According to ωB97M-V/SMD//B3LYP-D4 with no outer waters, [Ca(HSO$_4$)(H$_2$O)$_7$]⁺ in aqueous solution (square antiprismatic, singlet, ligand bound by 1 sulfuryl O, protonated at sulfuryl O; ligand, in any protonation state: sulfate) has a Wiberg bond order from Ca to the ligand's sulphuryl O of 0.07, a Ca–O$_w$ Wiberg bond index (min) of 0.04 and a largest Ca–water Wiberg bond order of 0.06.